bilayer of a-SiO2 on top of a-InGaZnO4, Si atom (bonded to 1 H at 1.47 Å and 3 O at 1.61 to 1.66 Å; bonded to the added H; 1.6 Å into the amorphous SiO2 from the interface) at an O vacancy with added 2 H (charge +2; 1.0 Å into the amorphous SiO2 from the interface) in a stack; r2SCAN ΔSCF on HSE06 geometries (remark: atoms' shifts narrowly missed their lab check; one small model of the interface; includes a wider rearrangement of the stack; the frozen core made Si's shifts 12% too large in test molecules); Si 2p chemical shift from the average binding energy in the bulk-like region of the amorphous SiO2 in the absence of the defect: -0.41 eV
single O atom inserted into amorphous Ta4N5, in one cell, at the highest saddle of the easiest endless path, with nearby atoms Ta 1.99, Ta 2.04, Ta 2.18, Ta 2.34 Å away, without zero-point energy; PBEsol on rescaled r2SCAN geometries (remark: not checked against measurements; a lower path may have been missed; for H in metallic glasses such barriers are mostly above the measured ones; a learned potential made the glass); per-atom activation energy of the permeation coefficient with spin-triplet O2 gas as the reference: -0.46 eV
an O vacancy with added NH near the interface of amorphous Al2O3 on amorphous InGaZnO4, 1.5 Å into the amorphous InGaZnO4 from interface 1; TASK (remark: one site in one model; a metastable level in HSE06; the same calculation in HSE06 missed its lab check); +2/+1 trap level above the valence band edge of amorphous InGaZnO4: 1.36 eV
PtAl2 (Fm-3m), interstitial O, under 1 bar each of H2O and H2, if no compound forms; PBEsol on rescaled r2SCAN geometries (remark: not checked against measurements; a lower, broken-up form of the interstitial isn't counted); log10 of the equilibrium concentration of dissolved O in atoms per host atom at 100 °C: -13.4; log10 of the equilibrium concentration of dissolved O in atoms per host atom at 400 °C: -7.9; log10 of the equilibrium concentration of dissolved O in atoms per host atom at 800 °C: -5.2
splitting of adsorbed cyclo[CH(SiH2)CHCHCHCH] into surface-bound Cp and SiH2 fragments on the PtSi(011) slab terminated by silicon (cell edges b < a < c); rev-vdW-DF2 (remark: a much lower path may exist); transition-state Si–C bond length for the bond being broken: 2.32 Å; ν_imag of the transition state (magnitude, slab frozen): 143 1/cm; net Bader charge of the adsorbate at the transition state: -0.07 e; ΔZPE‡ (forward): -0.04 eV
am-In2O3, O atom (bonded to 4 In; 3.21 Å from the defect) at interstitial H (charge -1; as a hydroxyl; nearest metals In at 2.4 Å, In at 2.5 Å, In at 2.6 Å, In at 2.8 Å and In at 3.1 Å); r2SCAN (remark: not checked against measurements; a learned potential made the glass; the structure isn't a minimum in HSE06; metals trap two of the electrons, and in HSE06 such forms are almost never as stable as charge +1; includes a lasting rearrangement of the glass; without the cell's charged background, about 0.2 eV higher per unit of positive charge; with the core hole its sign may differ); initial-state O 1s core-level binding energy shift relative to the O average in the defect-free film: 0.65 eV; change in the atom's initial-state O 1s binding energy on introducing the defect: 0.44 eV
Ga at the Σ5 (210)[001] symmetric tilt grain boundary in fcc Ag, one solute atom per 0.75 nm²; RPBE (remark: only its sign in r2SCAN was checked against measurements); ΔW_sep per solute atom (Rice-Wang), solute at the most stable site of either fracture surface, negative for embrittlement: 0.11 eV
the aqueous cleavage of the Si-H bond of Si(SiH3)3-H (a cluster model of silicon) by HF with acetic acid, 3 further explicit waters, etchant at 1 mol/L, its parts already together, direct path with no adduct; LC-ωPBE-D3(BJ)/SMD//B3LYP-D4 (remark: this method missed its lab check; the change with temperature is unreliable); base-10 logarithm of the per-bond Eyring rate in s⁻¹ at 80 °C and a pre-associated etchant concentration of 1 mol L⁻¹: -2.2